Crystal	Space group	Case	Method	Remark	Result
Sr2RhN	P4/mmm	(001) surface, ending in half a plane of Rh over Sr2N	r2SCAN+rVV10	-	work function 2.98 eV
KNiGa2(PO4)3·2H2O	C2/c	(20-1) surface, ending in O over O, O and O	r2SCAN+U	-	outer atoms move out from slab middle (O) -0.09 Å
Ti2Pt2GaSb(1 1 2) surface	I-42d, No. 122	Ti-terminated, with Ti and 2 Pt beneath, from the bulk band edges	HSE06	-	ionization energy 4.19 eV
KNbOBr4	C2	-	r2SCAN+rVV10	-	formation energy -1.71 eV/atom
Dy3InS6(1 1 0) surface	Pnnm, No. 58	terminated by S (out of In2S4), with S beneath, from the bulk band edges	HSE06	4f levels left out	ionization energy 6.34 eV
Ag2PSe3	P212121, No. 19	-	r2SCAN with HSE06 band edges	-	p type limit above valence band -0.25 eV
Zn2P2S6	C2/m, No. 12	N_S center, lattice site 8j, frac. coords. 0.25 0.33 0.25, grown under conditions where the defect forms most readily	r2SCAN+rVV10 with HSE06 band edges	further charges may be stable	formation energy with Fermi level in mid gap 1.74 eV
NaSr2OsO6	P21/c	(10-1) surface, ending in O over O and O	r2SCAN	-	work function 4.30 eV
C5H6N3NaO7(0 1 1) surface	P21/m, No. 11	terminated by a half-occupied layer of H, with O, a half-occupied layer of H and Na beneath, from the bulk band edges	HSE06	-	ionization energy 6.72 eV
Y2Ir3Al	R-3m	(10-11) surface, ending in half a plane of Y over Ir and, on the other side, ending in half a plane of Y over Ir2Al	r2SCAN	-	mean surface energy 1.90 J/m²; mean tensile surface stress averaged over directions 1.9 N/m
RbMgAsI6	P312	I vacancy	HSE06	-	transition level above valence band (+1/0) 1.69 eV; transition level below conduction band (+1/0) 1.53 eV; transition level above valence band (0/-1) 2.27 eV; transition level below conduction band (0/-1) 0.95 eV
α-quartz SiO2	P3221	B on Si's site next to interstitial F	HSE06	B_Si–F_i can rearrange into a lower defect; F_i can rearrange into a lower defect	binding energy (positive if they attract) (Fermi level at mid-gap) -1.20 eV